- gas-phase dissociative ionization e⁻ + PdCp(OH) → Pd(OH)⁺ + Cp + 2 e⁻: r²SCAN-D4//ωB97X-D3(BJ) (remark: not checked against measurements; a ground state's spin is unsure) thermodynamic energy threshold E_thr at 0 K 11.32 eV
- gas-phase EI fragmentation RuH(PF₃)₃ + e⁻ → [Ru(PF₃)₃]⁺ + H + 2e⁻: B2GP-PLYP-D3(BJ)//ωB97X-D3(BJ) (remark: not checked against measurements) thermodynamic energy threshold E_thr at 0 K 10.25 eV
- gas-phase EI fragmentation VO(OH)₂ + e⁻ → [V(OH)₂]⁺ + O + 2e⁻: B2GP-PLYP-D3(BJ)//ωB97X-D3(BJ) (remark: not checked against measurements) thermodynamic energy threshold E_thr at 0 K 13.85 eV
- dissociative electron ionisation of isolated Ga(AsH₃) (products: Ga⁺, AsH₃, 2 e⁻): PBE0-D3(BJ)//ωB97X-D3(BJ) (remark: not checked against measurements) thermodynamic energy threshold E_thr at 0 K 6.29 eV